Simulation summary

decomposition of surface-bound MoF<sub>5</sub> to surface-bound MoF<sub>4</sub> and fluorine adatom on Mo(110) by r2SCAN+rVV10//rev-vdW-DF2 (remark: the same calculation in rev-vdW-DF2 missed its lab check; it probably has a faster way to split) => activation barrier relative to the adsorbed reactant 0.08 eV, transition-state energy relative to the gas-phase reactant -4.44 eV
bixbyite In2O3 in Ia-3, Zn on In's site, on the 24d site with 6 O neighbours at a mean 2.19 Å by r2SCAN with HSE06 band edges (remark: this method missed its lab check on levels) => ZPL position for electron capture by a center of charge 0 1.32 eV, relaxation energy for electron capture in charge state 0 0.51 eV, average phonon energy for electron capture in charge state 0 59 meV, S (Huang–Rhys, lower bound) for e⁻ capture at q = 0 8.7, classical energy barrier to non-radiative electron capture by the defect in charge state 0 0.32 eV, emission FWHM at 300 K for electron capture in charge state 0 0.45 eV
cleavage of the CoF–NH<sub>2</sub> bond in gas-phase CoF(NH<sub>2</sub>) by PBE0-D3(BJ)//ωB97X-D3(BJ) (remark: not checked against measurements; a ground state's spin is unsure) => bond dissociation energy D_0 3.53 eV
wurtzite ZnO in P63mc, B on Zn's site, charge +1, no free-carrier scattering, 1e20 defects/cm³, 300 K, relaxation-time approximation by HSE06 (partly with r2SCAN force constants) + T-matrix and Boltzmann transport (remark: the same calculation in r2SCAN missed its lab check on dopants that give free carriers; the defect's scattering is probably a little low) => cut-off frequency below which phonon modes account for 50% of the lattice heat conduction 1.8 THz, phonon MFP Λ at κ<sub>cum</sub>/κ<sub>L</sub> = 50% 180 nm